Relaxed structures from a DFT study of the reaction N-Al(NH2)(OiPr)* + NH3 → N-Al(NH2)2* + iPrOH (co-reactant's ligand exchange; following N-H* + AlMe2(OiPr) → N-AlMe(OiPr)* + CH4 and then N-AlMe(OiPr)* + NH3 → N-Al(NH2)(OiPr)* + CH4; the grafted Al is bonded to one N and two NH2 of the surface) on β-Si3N4(0001) with 6.0 NH2 and 6.0 NH per nm²

They can include metastable forms, forms that only their symmetry keeps from distorting, and reference structures, such as a clean host or a free molecule. Many lattices were held, and may come from another functional. Learned potentials proposed many of the starting structures, and made any amorphous part.

A slab (1 Al, 3 C, 56 H, 71 N, 1 O and 45 Si atoms), relaxed in r2SCAN+rVV10 with the first 60 atoms held:
177
Lattice="13.1581 0 0 -6.5791 11.3953 0 0 0 27.5" pbc="T T F"
H 10.907 0.976 6
H 6.859 1.361 6
H 1.971 1.461 6
H 4.328 4.775 6
H 0.28 5.159 6
H 8.55 5.26 6
H -2.251 8.573 6
H 6.859 8.958 6
H 1.971 9.058 6
H 4.546 1.866 6.36
H -0.657 2.727 6.36
H 9.268 3.005 6.359
H -2.033 5.664 6.36
H 5.922 6.525 6.36
H 2.69 6.803 6.359
H 4.546 9.463 6.36
H -0.657 10.323 6.36
H -3.89 10.602 6.359
N 8.772 0 7.197
Si 10.487 0.212 7.197
Si 7.731 1.378 7.197
Si 1.52 2.207 7.197
N -0.203 2.392 7.197
N 4.609 2.426 7.197
N 8.752 2.779 7.197
N 2.193 3.798 7.197
Si 3.908 4.011 7.197
Si 1.152 5.177 7.197
Si 8.099 6.006 7.197
N -1.97 6.225 7.197
N 6.376 6.19 7.197
N 2.173 6.577 7.197
N -4.386 7.597 7.197
Si -2.672 7.809 7.197
Si 7.731 8.975 7.197
Si 1.52 9.804 7.197
N -0.203 9.989 7.197
N 4.609 10.023 7.197
N -4.406 10.375 7.197
N 4.386 0 8.649
N 10.985 1.02 8.649
N 1.97 1.372 8.649
N 6.782 1.406 8.649
Si 5.059 1.591 8.649
Si -1.152 2.42 8.649
Si 9.251 3.586 8.649
N -2.193 3.798 8.649
N 4.406 4.818 8.649
N 0.203 5.205 8.649
N 8.549 5.171 8.649
Si -1.52 5.39 8.649
Si 5.427 6.218 8.649
Si 2.672 7.384 8.649
N 4.386 7.597 8.649
N -2.173 8.617 8.649
N 1.97 8.969 8.649
N 6.782 9.003 8.649
Si 5.059 9.188 8.649
Si -1.152 10.017 8.649
Si -3.908 11.183 8.649
Si 10.488 0.202 10.09
Si 7.735 1.384 10.098
Si 1.504 2.206 10.098
N -0.22 2.386 10.098
N 4.616 2.418 10.099
N 8.756 2.788 10.092
N 2.193 3.792 10.117
Si 3.91 4.006 10.101
Si 1.16 5.183 10.096
Si 8.096 6.006 10.095
N -1.957 6.213 10.092
N 6.37 6.192 10.094
N 2.186 6.583 10.099
N -4.379 7.596 10.111
Si -2.662 7.797 10.102
Si 7.739 8.975 10.089
Si 1.508 9.801 10.11
N -0.222 9.99 10.1
N 4.626 10.019 10.111
N -4.404 10.386 10.1
N 2.19 11.392 10.117
N 10.943 1.046 11.531
N 6.787 1.41 11.549
Si 9.256 3.597 11.543
N 4.38 4.837 11.55
N 0.211 5.179 11.539
N 8.584 5.182 11.533
Si -1.499 5.383 11.548
N 6.798 8.963 11.537
N 1.938 1.367 11.554
Si 5.07 1.599 11.567
Si -1.164 2.408 11.559
Si 5.42 6.229 11.551
Si 2.685 7.396 11.56
N 4.396 7.618 11.624
N -2.174 8.601 11.555
N 1.97 8.977 11.567
Si 5.078 9.213 11.606
Si -1.175 10.007 11.558
Si -3.93 11.189 11.568
N 4.368 0.007 11.674
N -2.187 3.797 11.66
Si 10.453 0.177 12.942
N 8.725 2.727 12.923
N 6.431 6.165 12.932
N -1.974 6.255 12.934
N 2.182 6.525 12.943
N -0.18 10.012 12.944
Si 7.724 1.343 13.003
Si 1.537 2.213 13.006
N -0.177 2.383 12.978
N 4.585 2.492 12.954
Si 3.87 4.048 13.001
Si 1.142 5.185 13.002
Si 8.126 5.981 13
Si -2.659 7.814 13.033
Si 7.739 8.9 12.964
Si 1.51 9.783 13.039
N 4.707 10.11 13.004
N -4.459 10.316 12.968
N 2.167 3.806 13.118
N -4.366 7.565 13.128
N 2.185 11.373 13.117
H 4.111 1.858 13.603
H -0.46 3.149 13.598
H -2.338 5.626 13.648
H -3.695 10.261 13.642
H -0.495 10.727 13.601
H 9.352 2.886 13.704
H 5.901 5.738 13.706
H 2.12 7.199 13.725
H 6.177 7.891 14.22
N 6.753 1.257 14.423
N 2.22 1.436 14.386
N 4.436 4.863 14.439
N 0.161 5.111 14.426
N 8.644 5.166 14.437
N 6.658 8.784 14.38
N 10.984 0.799 14.504
H 11.74 1.477 14.474
N -2.244 8.609 14.481
N 1.852 8.89 14.462
H 2.057 0.462 14.587
H 6.054 1.963 14.595
H -0.479 5.877 14.591
H -1.368 9.098 14.563
H 8.171 4.304 14.675
H 3.813 5.588 14.778
Al 5.376 10.231 14.79
H 1.047 8.657 15.029
H 2.673 9.124 15.049
H 10.259 1.094 15.147
H -2.958 8.921 15.135
H 2.293 1.989 15.229
H 4.686 4.244 15.199
H 8.695 5.779 15.241
H 7.295 8.663 15.178
H 7.174 0.89 15.264
H 0.684 4.887 15.264
H 0.41 0.661 15.544
N 6.684 11.145 15.873
N 4.246 9.452 16.035
H -5.252 10.284 16.141
O -4.453 9.578 16.212
H 4.449 8.506 16.34
H 6.227 11.33 16.764
H -3.598 7.175 16.895
H 3.992 9.969 16.868
H 7.79 7.231 17.079
C 8.74 7.563 17.51
C -4.346 9.085 17.537
H -2.195 9.18 17.593
H -5.193 9.471 18.129
C -3.046 9.565 18.166
H -2.999 10.656 18.154
H 8.829 7.134 18.513
H -2.948 9.221 19.2

A slab (1 Al, 3 C, 56 H, 71 N, 1 O and 45 Si atoms), relaxed in r2SCAN+rVV10 with the first 60 atoms held:
177
Lattice="13.1581 0 0 -6.5791 11.3953 0 0 0 27.5" pbc="T T F"
H 10.907 0.976 6
H 6.859 1.361 6
H 1.971 1.461 6
H 4.328 4.775 6
H 0.28 5.159 6
H 8.55 5.26 6
H -2.251 8.573 6
H 6.859 8.958 6
H 1.971 9.058 6
H 4.546 1.866 6.36
H -0.657 2.727 6.36
H 9.268 3.005 6.359
H -2.033 5.664 6.36
H 5.922 6.525 6.36
H 2.69 6.803 6.359
H 4.546 9.463 6.36
H -0.657 10.323 6.36
H -3.89 10.602 6.359
N 8.772 0 7.197
Si 10.487 0.212 7.197
Si 7.731 1.378 7.197
Si 1.52 2.207 7.197
N -0.203 2.392 7.197
N 4.609 2.426 7.197
N 8.752 2.779 7.197
N 2.193 3.798 7.197
Si 3.908 4.011 7.197
Si 1.152 5.177 7.197
Si 8.099 6.006 7.197
N -1.97 6.225 7.197
N 6.376 6.19 7.197
N 2.173 6.577 7.197
N -4.386 7.597 7.197
Si -2.672 7.809 7.197
Si 7.731 8.975 7.197
Si 1.52 9.804 7.197
N -0.203 9.989 7.197
N 4.609 10.023 7.197
N -4.406 10.375 7.197
N 4.386 0 8.649
N 10.985 1.02 8.649
N 1.97 1.372 8.649
N 6.782 1.406 8.649
Si 5.059 1.591 8.649
Si -1.152 2.42 8.649
Si 9.251 3.586 8.649
N -2.193 3.798 8.649
N 4.406 4.818 8.649
N 0.203 5.205 8.649
N 8.549 5.171 8.649
Si -1.52 5.39 8.649
Si 5.427 6.218 8.649
Si 2.672 7.384 8.649
N 4.386 7.597 8.649
N -2.173 8.617 8.649
N 1.97 8.969 8.649
N 6.782 9.003 8.649
Si 5.059 9.188 8.649
Si -1.152 10.017 8.649
Si -3.908 11.183 8.649
N 8.773 0.003 10.115
Si 10.494 0.202 10.095
Si 7.74 1.393 10.098
Si 1.509 2.206 10.102
N -0.214 2.4 10.089
N 4.61 2.405 10.093
N 8.757 2.798 10.095
N 2.193 3.797 10.126
Si 3.913 3.997 10.104
Si 1.159 5.185 10.101
Si 8.087 6.011 10.1
N -1.96 6.213 10.096
N 6.36 6.195 10.098
N 2.184 6.588 10.098
N -4.386 7.603 10.133
Si -2.664 7.798 10.103
Si 7.732 8.989 10.098
Si 1.51 9.811 10.09
N -0.217 9.98 10.098
N 4.611 10.009 10.101
N -4.402 10.389 10.099
N 10.991 1.021 11.53
N 6.79 1.409 11.543
Si 5.073 1.563 11.545
Si -1.158 2.416 11.55
N 1.977 8.979 11.537
N 6.778 9.008 11.544
N 1.959 1.373 11.556
Si 9.244 3.609 11.556
N 4.406 4.8 11.557
N 0.222 5.23 11.559
N 8.542 5.19 11.553
Si -1.5 5.39 11.56
Si 5.411 6.206 11.556
Si 2.672 7.398 11.554
N -2.166 8.592 11.564
Si 5.052 9.215 11.592
Si -1.147 9.988 11.569
Si -3.919 11.191 11.568
N -2.191 3.804 11.651
N 4.385 7.602 11.67
N -2.193 11.367 11.662
N -0.141 2.428 12.926
N 4.569 2.415 12.92
N 8.716 2.765 12.942
N 6.431 6.23 12.925
N -2.016 6.251 12.948
Si 10.497 0.235 12.991
Si 7.712 1.384 13.012
Si 1.554 2.224 13.015
Si 3.93 3.986 13.03
Si 1.156 5.165 13.021
Si 8.116 6 13.021
N 2.165 6.551 12.959
Si -2.683 7.821 13.024
Si 7.708 8.934 12.983
Si 1.589 9.851 12.969
N -0.121 9.98 12.954
N 4.558 10.052 12.99
N -4.447 10.32 12.959
N 8.785 0.041 13.118
N 2.213 3.816 13.159
N 8.767 7.593 13.184
H 4.168 1.789 13.618
H 9.493 2.669 13.603
H -0.473 3.122 13.6
H -2.433 5.612 13.625
H -3.675 10.246 13.626
H -0.444 10.694 13.614
H 2.87 6.619 13.693
H 5.949 6.554 13.757
N 6.746 1.235 14.425
N 10.862 1.242 14.352
N 2.125 1.415 14.425
N 0.143 5.064 14.416
N 8.655 5.186 14.442
N -2.263 8.743 14.424
N 6.643 8.951 14.419
N 2.245 9.094 14.432
H 11.827 1.489 14.523
H 5.57 4.467 14.518
N 4.561 4.593 14.505
H 1.848 0.465 14.615
H 8.39 4.22 14.578
H -0.529 5.805 14.561
H 1.9 8.147 14.559
H -1.288 8.974 14.56
Al 4.417 9.108 14.597
H 6.041 1.915 14.664
H 4.393 5.567 14.75
H 6.732 9.859 14.873
H 6.966 8.269 15.102
H 7.168 0.781 15.227
H 10.377 0.975 15.199
O 4.312 7.416 15.181
H 1.916 9.666 15.22
H 2.226 1.978 15.257
H 0.631 4.827 15.269
H 8.626 5.72 15.299
H -2.697 8.433 15.283
H 5.084 11.044 16.015
H 1.843 6.681 16.057
N 4.565 10.18 16.123
H 2.928 5.287 16.247
C 3.894 7.215 16.532
C 2.688 6.285 16.626
H 2.735 10.753 16.818
H 5.388 5.716 16.948
H 4.942 9.727 16.95
H 3.579 8.177 16.966
N 1.724 10.914 16.957
C 5.065 6.682 17.348
H 5.911 7.376 17.303
H 8.198 0.441 17.37
H 2.371 6.193 17.67
H 1.418 10.256 17.668
H 4.79 6.546 18.399

A slab (1 Al, 3 C, 56 H, 71 N, 1 O and 45 Si atoms), relaxed in r2SCAN+rVV10 with the first 60 atoms held:
177
Lattice="13.1581 0 0 -6.5791 11.3953 0 0 0 27.5" pbc="T T F"
H 10.907 0.976 6
H 6.859 1.361 6
H 1.971 1.461 6
H 4.328 4.775 6
H 0.28 5.159 6
H 8.55 5.26 6
H -2.251 8.573 6
H 6.859 8.958 6
H 1.971 9.058 6
H 4.546 1.866 6.36
H -0.657 2.727 6.36
H 9.268 3.005 6.359
H -2.033 5.664 6.36
H 5.922 6.525 6.36
H 2.69 6.803 6.359
H 4.546 9.463 6.36
H -0.657 10.323 6.36
H -3.89 10.602 6.359
N 8.772 0 7.197
Si 10.487 0.212 7.197
Si 7.731 1.378 7.197
Si 1.52 2.207 7.197
N -0.203 2.392 7.197
N 4.609 2.426 7.197
N 8.752 2.779 7.197
N 2.193 3.798 7.197
Si 3.908 4.011 7.197
Si 1.152 5.177 7.197
Si 8.099 6.006 7.197
N -1.97 6.225 7.197
N 6.376 6.19 7.197
N 2.173 6.577 7.197
N -4.386 7.597 7.197
Si -2.672 7.809 7.197
Si 7.731 8.975 7.197
Si 1.52 9.804 7.197
N -0.203 9.989 7.197
N 4.609 10.023 7.197
N -4.406 10.375 7.197
N 4.386 0 8.649
N 10.985 1.02 8.649
N 1.97 1.372 8.649
N 6.782 1.406 8.649
Si 5.059 1.591 8.649
Si -1.152 2.42 8.649
Si 9.251 3.586 8.649
N -2.193 3.798 8.649
N 4.406 4.818 8.649
N 0.203 5.205 8.649
N 8.549 5.171 8.649
Si -1.52 5.39 8.649
Si 5.427 6.218 8.649
Si 2.672 7.384 8.649
N 4.386 7.597 8.649
N -2.173 8.617 8.649
N 1.97 8.969 8.649
N 6.782 9.003 8.649
Si 5.059 9.188 8.649
Si -1.152 10.017 8.649
Si -3.908 11.183 8.649
N 8.772 0.003 10.122
Si 10.495 0.201 10.096
Si 7.74 1.393 10.099
Si 1.509 2.206 10.102
N -0.213 2.399 10.088
N 4.611 2.405 10.092
N 8.756 2.798 10.095
N 2.194 3.796 10.127
Si 3.914 3.997 10.105
Si 1.16 5.185 10.1
Si 8.086 6.011 10.1
N -1.959 6.216 10.095
N 6.36 6.195 10.098
N 2.184 6.587 10.094
N -4.386 7.603 10.135
Si -2.664 7.799 10.104
Si 7.73 8.988 10.101
Si 1.509 9.809 10.092
N -0.217 9.982 10.099
N 4.611 10.008 10.101
N -4.402 10.388 10.098
N 10.993 1.019 11.531
N 6.789 1.413 11.549
Si 5.068 1.561 11.542
Si -1.156 2.416 11.547
Si 2.672 7.397 11.549
N 1.969 8.977 11.54
N 6.778 9.012 11.548
N 1.957 1.371 11.555
Si 9.252 3.613 11.551
N -2.186 3.807 11.642
N 4.413 4.793 11.559
N 0.224 5.231 11.557
N 8.54 5.188 11.554
Si -1.498 5.393 11.558
Si 5.412 6.205 11.557
N -2.164 8.593 11.566
Si 5.051 9.213 11.595
Si -1.148 9.99 11.571
Si -3.92 11.188 11.566
N 4.384 7.6 11.666
N -2.194 11.367 11.658
N -0.14 2.434 12.923
N 4.557 2.402 12.923
N 8.75 2.756 12.936
N 6.431 6.234 12.926
N -2.019 6.251 12.944
N 2.185 6.526 12.946
Si 10.504 0.233 12.996
Si 7.726 1.392 13.003
Si 1.553 2.219 13.015
Si 3.931 3.982 13.031
Si 1.157 5.154 13.017
Si 8.116 6.004 13.022
Si -2.683 7.822 13.028
Si 7.704 8.939 12.993
Si 1.588 9.853 12.978
N -0.12 9.999 12.957
N 4.547 10.044 12.992
N -4.443 10.32 12.958
N 8.787 0.042 13.142
N 2.216 3.807 13.161
N 8.765 7.596 13.188
H 4.116 1.777 13.6
H 9.54 2.641 13.58
H -0.469 3.131 13.594
H -2.436 5.612 13.623
H -3.672 10.249 13.626
H -0.458 10.676 13.644
H 2.915 6.559 13.658
H 5.954 6.577 13.754
H 1.948 8.033 14.346
N 10.878 1.245 14.351
N 6.753 1.34 14.443
N 2.124 1.406 14.422
N 0.139 5.06 14.406
N 8.658 5.178 14.434
N -2.255 8.736 14.43
N 2.234 9.011 14.386
N 6.64 8.964 14.423
H 11.848 1.497 14.485
H 6.005 2.025 14.473
H 8.415 4.202 14.535
H 5.579 4.479 14.505
N 4.569 4.589 14.502
H -0.535 5.802 14.543
H 1.849 0.454 14.607
H -1.275 8.938 14.581
Al 4.342 9.097 14.597
H 4.394 5.56 14.757
H 6.686 9.885 14.856
H 6.965 8.306 15.128
H 10.459 0.909 15.21
O 4.311 7.401 15.18
H 7.341 1.451 15.265
H 2.218 1.966 15.257
H 0.623 4.834 15.264
H 8.595 5.685 15.306
H -2.7 8.427 15.284
H 1.834 9.398 15.257
H 1.836 6.642 15.979
H 5.083 11.003 16.032
N 4.463 10.205 16.096
H 2.916 5.256 16.259
H 0.763 11.117 16.391
C 3.858 7.2 16.522
C 2.657 6.264 16.594
N 1.346 10.406 16.822
H 2.327 10.693 16.762
H 3.517 8.159 16.943
H 5.363 5.725 16.971
H 4.688 9.752 16.976
H 5.851 7.394 17.34
C 5.017 6.686 17.365
H 2.296 6.21 17.627
H 1.088 10.344 17.8
H 4.72 6.544 18.409

A slab (1 Al, 3 C, 56 H, 71 N, 1 O and 45 Si atoms), relaxed in r2SCAN+rVV10 with the first 60 atoms held:
177
Lattice="13.1581 0 0 -6.5791 11.3953 0 0 0 27.5" pbc="T T F"
H 10.907 0.976 6
H 6.859 1.361 6
H 1.971 1.461 6
H 4.328 4.775 6
H 0.28 5.159 6
H 8.55 5.26 6
H -2.251 8.573 6
H 6.859 8.958 6
H 1.971 9.058 6
H 4.546 1.866 6.36
H -0.657 2.727 6.36
H 9.268 3.005 6.359
H -2.033 5.664 6.36
H 5.922 6.525 6.36
H 2.69 6.803 6.359
H 4.546 9.463 6.36
H -0.657 10.323 6.36
H -3.89 10.602 6.359
N 8.772 0 7.197
Si 10.487 0.212 7.197
Si 7.731 1.378 7.197
Si 1.52 2.207 7.197
N -0.203 2.392 7.197
N 4.609 2.426 7.197
N 8.752 2.779 7.197
N 2.193 3.798 7.197
Si 3.908 4.011 7.197
Si 1.152 5.177 7.197
Si 8.099 6.006 7.197
N -1.97 6.225 7.197
N 6.376 6.19 7.197
N 2.173 6.577 7.197
N -4.386 7.597 7.197
Si -2.672 7.809 7.197
Si 7.731 8.975 7.197
Si 1.52 9.804 7.197
N -0.203 9.989 7.197
N 4.609 10.023 7.197
N -4.406 10.375 7.197
N 4.386 0 8.649
N 10.985 1.02 8.649
N 1.97 1.372 8.649
N 6.782 1.406 8.649
Si 5.059 1.591 8.649
Si -1.152 2.42 8.649
Si 9.251 3.586 8.649
N -2.193 3.798 8.649
N 4.406 4.818 8.649
N 0.203 5.205 8.649
N 8.549 5.171 8.649
Si -1.52 5.39 8.649
Si 5.427 6.218 8.649
Si 2.672 7.384 8.649
N 4.386 7.597 8.649
N -2.173 8.617 8.649
N 1.97 8.969 8.649
N 6.782 9.003 8.649
Si 5.059 9.188 8.649
Si -1.152 10.017 8.649
Si -3.908 11.183 8.649
N 8.772 0.003 10.121
Si 10.494 0.203 10.095
Si 7.74 1.392 10.097
Si 1.509 2.207 10.102
N -0.215 2.398 10.09
N 4.61 2.405 10.091
N 8.756 2.798 10.095
N 2.193 3.798 10.124
Si 3.913 3.997 10.102
Si 1.16 5.187 10.102
Si 8.087 6.012 10.099
N -1.959 6.213 10.096
N 6.362 6.194 10.096
N 2.183 6.59 10.099
N -4.385 7.602 10.131
Si -2.664 7.798 10.103
Si 7.732 8.987 10.098
Si 1.51 9.809 10.094
N -0.217 9.981 10.099
N 4.61 10.01 10.1
N -4.405 10.389 10.1
N 10.989 1.018 11.533
N 6.788 1.407 11.543
Si 5.067 1.558 11.54
N 1.976 8.982 11.545
N 6.777 9.003 11.544
N 1.959 1.376 11.556
Si -1.158 2.414 11.551
Si 9.248 3.612 11.552
N -2.189 3.805 11.649
N 4.41 4.797 11.554
N 0.225 5.232 11.561
N 8.543 5.19 11.552
Si -1.497 5.392 11.561
Si 5.412 6.207 11.553
Si 2.674 7.401 11.555
N -2.166 8.592 11.563
Si 5.053 9.215 11.589
Si -1.151 9.988 11.569
Si -3.926 11.19 11.571
N 4.386 7.602 11.662
N -2.198 11.365 11.659
N -0.14 2.43 12.926
N 4.561 2.404 12.917
N 8.726 2.762 12.937
N 6.431 6.231 12.923
N -2.015 6.254 12.947
Si 10.503 0.228 12.998
Si 7.718 1.385 13.003
Si 1.553 2.22 13.02
Si 3.929 3.98 13.021
Si 1.162 5.165 13.021
Si 8.117 6.005 13.018
N 2.176 6.548 12.958
Si -2.684 7.825 13.025
Si 7.702 8.938 12.987
Si 1.584 9.847 12.982
N -0.124 9.991 12.952
N 4.568 10.048 12.993
N -4.466 10.329 12.961
N 8.787 0.039 13.146
N 2.215 3.813 13.153
N 8.767 7.598 13.179
H 4.14 1.777 13.603
H 9.516 2.657 13.582
H -0.47 3.126 13.598
H -2.428 5.616 13.628
H -0.459 10.687 13.623
H 2.883 6.621 13.691
H -3.728 10.307 13.666
H 5.936 6.523 13.76
N 10.872 1.27 14.335
N 6.729 1.275 14.42
N 2.123 1.431 14.441
N 0.154 5.073 14.421
N 8.652 5.188 14.439
N -2.258 8.737 14.427
N 6.654 8.94 14.444
N 2.223 9.063 14.432
H 11.838 1.511 14.51
H 5.578 4.457 14.497
N 4.569 4.578 14.494
H 1.891 8.109 14.546
H 6.022 1.983 14.567
H 8.394 4.219 14.562
H -0.518 5.816 14.56
H -1.281 8.941 14.582
Al 4.56 9.105 14.61
H 1.777 0.53 14.74
H 4.402 5.554 14.732
H 6.904 8.131 15.011
H 6.963 9.738 15.019
O 4.365 7.401 15.144
H 10.369 1.05 15.183
H 2.298 2.049 15.222
H 1.94 9.602 15.246
H 7.245 1.088 15.27
H 0.651 4.856 15.275
H 8.617 5.714 15.301
H -2.73 8.465 15.278
H 4.9 11.101 15.982
H 2.961 5.289 16.232
H 1.945 6.747 16.179
N 4.642 10.137 16.151
C 4.053 7.152 16.516
C 2.807 6.282 16.666
H 5.505 5.564 16.764
H 3.885 10.16 16.823
N -5.55 10.652 16.8
H 3.846 8.104 17.022
H 6.641 10.364 16.984
H 1.126 0.213 17.126
H 6.123 7.196 17.128
C 5.258 6.53 17.213
H -4.939 10.087 17.38
H 2.563 6.16 17.727
H 5.058 6.372 18.278

A slab (1 Al, 3 C, 56 H, 71 N, 1 O and 45 Si atoms), relaxed in r2SCAN+rVV10 with the first 60 atoms held:
177
Lattice="13.1581 0 0 -6.5791 11.3953 0 0 0 27.5" pbc="T T F"
H 10.907 0.976 6
H 6.859 1.361 6
H 1.971 1.461 6
H 4.328 4.775 6
H 0.28 5.159 6
H 8.55 5.26 6
H -2.251 8.573 6
H 6.859 8.958 6
H 1.971 9.058 6
H 4.546 1.866 6.36
H -0.657 2.727 6.36
H 9.268 3.005 6.359
H -2.033 5.664 6.36
H 5.922 6.525 6.36
H 2.69 6.803 6.359
H 4.546 9.463 6.36
H -0.657 10.323 6.36
H -3.89 10.602 6.359
N 8.772 0 7.197
Si 10.487 0.212 7.197
Si 7.731 1.378 7.197
Si 1.52 2.207 7.197
N -0.203 2.392 7.197
N 4.609 2.426 7.197
N 8.752 2.779 7.197
N 2.193 3.798 7.197
Si 3.908 4.011 7.197
Si 1.152 5.177 7.197
Si 8.099 6.006 7.197
N -1.97 6.225 7.197
N 6.376 6.19 7.197
N 2.173 6.577 7.197
N -4.386 7.597 7.197
Si -2.672 7.809 7.197
Si 7.731 8.975 7.197
Si 1.52 9.804 7.197
N -0.203 9.989 7.197
N 4.609 10.023 7.197
N -4.406 10.375 7.197
N 4.386 0 8.649
N 10.985 1.02 8.649
N 1.97 1.372 8.649
N 6.782 1.406 8.649
Si 5.059 1.591 8.649
Si -1.152 2.42 8.649
Si 9.251 3.586 8.649
N -2.193 3.798 8.649
N 4.406 4.818 8.649
N 0.203 5.205 8.649
N 8.549 5.171 8.649
Si -1.52 5.39 8.649
Si 5.427 6.218 8.649
Si 2.672 7.384 8.649
N 4.386 7.597 8.649
N -2.173 8.617 8.649
N 1.97 8.969 8.649
N 6.782 9.003 8.649
Si 5.059 9.188 8.649
Si -1.152 10.017 8.649
Si -3.908 11.183 8.649
N 8.771 -0.001 10.136
Si 10.493 0.201 10.101
Si 7.738 1.391 10.102
Si 1.506 2.206 10.103
N -0.218 2.393 10.094
N 4.617 2.414 10.094
N 8.761 2.79 10.094
N 2.192 3.799 10.136
Si 3.912 3.998 10.1
Si 1.156 5.189 10.104
Si 8.087 6.008 10.102
N -1.961 6.212 10.095
N 6.36 6.189 10.092
N 2.182 6.59 10.095
N -4.387 7.598 10.125
Si -2.667 7.797 10.102
Si 7.737 8.989 10.108
Si 1.504 9.805 10.1
N -0.22 9.988 10.096
N 4.614 10.01 10.09
N -4.399 10.391 10.093
Si 5.082 9.187 11.547
N 10.988 1.009 11.553
N 1.954 1.378 11.558
N 6.792 1.422 11.556
Si 5.073 1.581 11.552
Si -1.164 2.414 11.554
Si 9.245 3.602 11.555
N -2.194 3.802 11.647
N 4.412 4.803 11.557
N 0.215 5.224 11.561
N 8.527 5.171 11.552
Si -1.509 5.391 11.562
Si 5.42 6.21 11.551
Si 2.67 7.401 11.552
N -2.168 8.596 11.557
N 1.949 8.971 11.557
N 6.796 9.025 11.559
Si -1.168 9.999 11.558
Si -3.914 11.193 11.559
N -2.193 11.392 11.645
N 4.386 7.599 11.653
N -0.156 2.429 12.935
N 4.553 2.441 12.935
N 8.757 2.72 12.934
N 6.417 6.222 12.936
N -2.023 6.253 12.944
N 2.179 6.522 12.938
N -0.162 10.009 12.944
N 4.52 10.055 12.908
N -4.403 10.322 12.936
Si 10.463 0.241 13.013
Si 7.717 1.369 13.021
Si 1.536 2.207 13.021
Si 3.898 4.015 13.006
Si 1.142 5.16 13.023
Si 8.12 6.004 13.02
Si -2.698 7.826 13.022
Si 1.531 9.814 13.008
Si 7.715 8.964 13.054
N 8.762 0.004 13.187
N 2.197 3.802 13.192
N 8.761 7.596 13.157
H 4.116 1.807 13.606
H 9.505 2.689 13.629
H -0.5 3.101 13.622
H -2.459 5.626 13.625
H 2.931 6.483 13.623
H 6.107 6.952 13.577
H 4.105 9.423 13.589
H -3.651 10.282 13.626
H -0.505 10.687 13.627
H 6.033 9.754 14.249
N 10.925 1.119 14.424
N 6.716 1.298 14.428
N 2.093 1.373 14.428
N 4.419 4.868 14.449
N 0.149 5.102 14.43
N 8.665 5.187 14.432
N -2.278 8.725 14.433
N 2.067 8.963 14.447
N 6.712 9.007 14.424
H 1.791 0.413 14.546
H 11.911 1.321 14.532
H 6.03 2.033 14.542
H 8.365 4.226 14.532
H 5.433 4.964 14.474
H 1.654 8.038 14.523
H -0.555 5.816 14.556
H -1.305 8.918 14.62
H 10.533 0.758 15.285
H 7.223 1.131 15.288
H 2.004 1.896 15.289
H 4.113 4.35 15.27
H 0.626 4.876 15.293
H 8.412 5.728 15.26
H -2.783 8.449 15.266
H 1.831 9.509 15.271
H 4.499 6.674 15.369
H 3.882 8.196 15.435
N 4.551 7.563 15.894
Al 6.391 8.356 16.077
O 7.323 6.967 16.57
H 4.168 7.376 16.818
H 6.409 10.6 17.116
H 9.591 5.852 17.329
N 6.121 9.651 17.312
H 8.307 4.642 17.464
C 8.716 5.554 17.912
C 7.668 6.656 17.905
H 5.96 5.375 18.208
H 6.109 9.531 18.315
H 8.099 7.549 18.391
C 6.431 6.238 18.693
H 5.701 7.054 18.739
H 9.039 5.324 18.932
H 6.683 5.961 19.721
